Calculated properties

C$_{4}$Ta$_{3}$V (Pm$\bar{3}$m) was studied in DFT (PBEsol), where its bulk modulus B equals 336 GPa.

Within DFT (PBEsol), GeMg$_{2}$Rh$_{4}$Zr (P4/mmm) (remark: without LO-TO splitting) is found to have a top zone-centre optical mode of 350 cm-1.

Within DFT (PBEsol), As$_{2}$BaTi (P6$_{3}$/mmc) (+1.2% biaxial strain in the (0001) plane) is found to have a calculated bandgap energy of 0.00 eV.

Within HSE06 hybrid DFT, HfLa$_{2}$MgO$_{6}$ (R3) (remark: doubtful: it includes the strain energy of another functional's geometry) is found to have a ΔH$_{f}$ of -3.43 eV atom⁻¹.